First-principles data

Calculations on orthorhombic MgSeSn in Imm2, no. 44 with r²SCAN+rVV10 yield a magnetization M of 0.00 μB/atom.

With r²SCAN+rVV10, we obtain for monoclinic AlBi2CuS5 in P2_1/m, no. 11 a magnetization M of 0.00 μB/atom.

With HSE06+D3, we obtain for H2O in Cmc21 a magnetization M of 0.00 μB/atom.

Calculations on monoclinic BaPbSn in P2/m, no. 10 with r²SCAN+rVV10 yield a magnetization M of 0.00 μB/atom.

Calculations on I-Cu2S4W with r²SCAN yield a magnetization M of 0.00 μB/atom.

Calculations on monoclinic Co3FeSi4Sr2 in Cm, no. 8 with r²SCAN yield a magnetization M of 0.00 μB/atom.

Calculations on cubic MgMn2Zn in F-43m, no. 216 with r²SCAN yield a magnetization M of 0.02 μB/atom.

With r²SCAN, we obtain for monoclinic Gd2Mg2O5 in P2_1/m, no. 11 a magnetization M of 0.00 μB/atom.

With r²SCAN, we obtain for ZrTi2C3 in P-3m1 a magnetization M of 0.00 μB/atom.

Calculations on hexagonal N3VW in P6_3mc, no. 186 with r²SCAN yield a magnetization M of 0.00 μB/atom.

With r²SCAN, we obtain for rhombohedral As2CuFeLi2 in R3m, no. 160 a magnetization M of 0.00 μB/atom.

Calculations on CaSc2S4 in Pnma with r²SCAN yield a magnetization M of 0.00 μB/atom.

Calculations on hexagonal BaGa12O19 in P6_3mc, no. 186 with r²SCAN yield a magnetization M of 0.00 μB/atom.

With r²SCAN+rVV10, we obtain for LaScC2 in P21/m a magnetization M of 0.00 μB/atom.

Calculations on orthorhombic Cu3Li5Na6SnTe9 in C222_1, no. 20 with HSEsol yield a magnetization M of 0.00 μB/atom.

Calculations on cubic Fe3Rh4Sc in Im-3m, no. 229 with r²SCAN yield a magnetization M of 1.64 μB/atom.

With r²SCAN, we obtain for tetragonal Sn2VW in I4mm, no. 107 (remark: the magnetic order is undecided) a magnetization M of 0.00 μB/atom.

Calculations on W2OsC in R-3m with r²SCAN yield a magnetization M of 0.00 μB/atom.

With r²SCAN, we obtain for orthorhombic GeIn2O6Sr in Cmmm, no. 65 a magnetization M of 0.00 μB/atom.

Calculations on tetragonal MoNaO2 in I4_1/amd, no. 141 with r²SCAN+U yield a magnetization M of 0.00 μB/atom.

With r²SCAN, we obtain for tetragonal InSn2V9 in P4_2/mmc, no. 131 a magnetization M of 0.00 μB/atom.

Calculations on monoclinic AsBO4 in Cc, no. 9 with r²SCAN+rVV10 yield a magnetization M of 0.00 μB/atom.

With r²SCAN+rVV10, we obtain for orthorhombic F2SeZr in Pnma, no. 62 a magnetization M of 0.00 μB/atom.

With r²SCAN, we obtain for orthorhombic CaRu2Se5 in Cmc2_1, no. 36 a magnetization M of 0.00 μB/atom.

Calculations on tetragonal Ba3P4Sb2 in P4/mmm, no. 123 with r²SCAN yield a magnetization M of 0.00 μB/atom.

With r²SCAN, we obtain for monoclinic Ca2Se4Ti in P2/c, no. 13 a magnetization M of 0.00 μB/atom.

Calculations on tetragonal SiW4 in I4/m, no. 87 with r²SCAN yield a magnetization M of 0.00 μB/atom.

With r²SCAN, we obtain for tetragonal Ga3Ge5Zn2 in P-42m, no. 111 a magnetization M of 0.00 μB/atom.

Calculations on clinoenstatite (MgO3Si) with r²SCAN+rVV10 yield a magnetization M of 0.00 μB/atom.

Calculations on orthorhombic Bi3Ca3Rh in Pnma, no. 62 with r²SCAN yield a magnetization M of 0.00 μB/atom.

With HSE06, we obtain for Cd2NiO2(OH)2 in R-3m a magnetization M of 0.00 μB/atom.

Calculations on tetragonal Mg2O3V in I4/mmm, no. 139 with r²SCAN+U yield a magnetization M of 0.00 μB/atom.